DFT results

| formula | system | theory | remark | result |
|---|---|---|---|---|
| SiN:H (amorphous, H content 20 at.%, model Si44N62H26) | one Xe atom, bottleneck of one cell, ring atoms: 8 Si and 8 N, center to nearest atom of unperturbed glass: 1.27 Å, shortest contact: 2.46 Å for Xe–H | r²SCAN+rVV10 | the glass is a bond-switching model | length of the hop over the barrier 4.8 Å; largest net move of an atom of the glass in the hop over the barrier 0.7 Å; barrier of that single hop from its shallower side (at coarser settings) 2.56 eV; barrier of that single hop from its deeper side (at coarser settings) 4.36 eV |
| amorphous 4:2:3 indium-gallium-zinc oxide | O atom (bonded to 1 In, 1 Ga and 1 Zn; 3.74 Å from the defect) at an O vacancy (charge +2; the missing O was bonded to 2 In, 1 Ga and 1 Zn; nearest metals Zn at 1.8 Å, Ga at 2.5 Å, In at 2.6 Å, In at 2.7 Å and Zn at 3.5 Å) | r²SCAN | not checked against measurements; a learned potential made the glass; the structure isn't a minimum in HSE06; without the cell's charged background, about 0.2 eV higher per unit of positive charge; with the core hole its sign may differ | initial-state O 1s binding-energy shift (relative to its element's mean in the defect-free film) -0.25 eV; initial-state O 1s binding-energy shift (relative to the same atom without the defect) -0.21 eV |
| amorphous In-Zn oxide (In:Zn = 1:3) | O atom (neighbours In at 2.04 Å (which has 5 O), Zn at 2.04 Å (4 O), Zn at 2.05 Å (5 O), Zn at 2.43 Å (5 O), Zn at 2.45 Å (5 O)), defect-free, quenched sample 2, 1 eV broadening, energy scale calibrated to ZnO's measured peak | r²SCAN with a full core hole | not checked against measurements; a learned potential made the glass | peak cross-section of the O K-edge absorption (the only peak) 1.00 Mb |
| adatom of Au on free-standing monolayer WS2 (2H) under 2% biaxial compression | - | r²SCAN+rVV10 | not checked against measurements | formation energy when neutral (from fcc Au) 2.86 eV |
| amorphous In-Ga-O with In:Ga = 3:1 | In atom (neighbours O at 2.10, 2.12, 2.15, 2.19, 2.22 and 2.41 Å; nearest metal Ga at 2.95 Å), no defects, quench #4 | r²SCAN ΔSCF | not checked against measurements; a learned potential made the glass | core-level In 3d binding-energy shift (relative to its element's mean in the defect-free film) -0.18 eV |
| single Rh adatom at a B-type step on Rh(111) with Ni in every other edge site | - | RPBE | the program warned about an electronic state; functionals disagree on its spin; the slab's magnetism may be an artefact; the added element's arrangement is assumed | energy at the step's foot relative to the terrace -0.731 eV |
| gaseous MoCl4I⁻ | triplet, anion of: tetrachloroiodomolybdenum | B2GP-PLYP-D3(BJ)//ωB97X-D3(BJ) | the singlet is spin-contaminated, so the true gap is probably about twice this | electronic energy of the singlet relative to the triplet 0.36 eV |
| CH3C(CH3)CH3 adsorbed on the Ru(10-15) surface | - | rev-vdW-DF2 | - | shortest bond from adsorbate C to surface Ru 2.13 Å; shortest bond from adsorbate H to surface Ru 1.88 Å; longest C-C bond length within the adsorbate 1.51 Å; C-H bond length within the adsorbate 1.19 Å |